Compound	Space group	System	Method	Result
2H-tin disulfide	No. 164	-1% biaxial strain in the (0001) plane	LDA	E(ε) − E(0) 2.194 meV atom⁻¹; mean in-plane stress σ_∥ (positive = tensile) -1.593 GPa
B3 beryllium sulfide	-	+3% uniaxial strain along [111]	PET-OMAD-S (machine-learned potential)	E(ε) − E(0) 6.970 meV atom⁻¹; stress along the uniaxial loading direction (positive for tension) 5.263 GPa
D022 vanadium trialuminide	-	+3% uniaxial strain along [110]	PET-OMAD-S (machine-learned potential)	E(ε) − E(0) 9.375 meV atom⁻¹; stress along the uniaxial loading direction (positive for tension) 6.910 GPa
ZnO (zinc oxide)	No. 216	-1.5% uniaxial strain along [111]	MACE-MPA-0+D3(BJ) (machine-learned potential)	E(ε) − E(0) 1.463 meV atom⁻¹; stress along the uniaxial loading direction (positive for tension) -2.560 GPa
InP (indium phosphide)	-	+1% biaxial strain in the (110) plane	GFN1-xTB (tight binding)	E(ε) − E(0) 1.830 meV atom⁻¹; mean in-plane stress σ_∥ (positive = tensile) 1.109 GPa
Nb	Im-3m	+1.5% biaxial strain in the (001) plane, other dimensions held	MACE-MPA-0 (machine-learned potential)	E(ε) − E(0) 8.603 meV atom⁻¹; mean in-plane stress σ_∥ (positive = tensile) 4.837 GPa
chalcopyrite NaPN2	-	+4.5% biaxial strain in the (001) plane	PBEsol	E(ε) − E(0) 27.30 meV atom⁻¹; mean in-plane stress σ_∥ (positive = tensile) 8.850 GPa
ordered Mg0.5Cd0.5S	No. 115	+1% biaxial strain in the (001) plane	PBEsol	E(ε) − E(0) 0.607 meV atom⁻¹; mean in-plane stress σ_∥ (positive = tensile) 0.460 GPa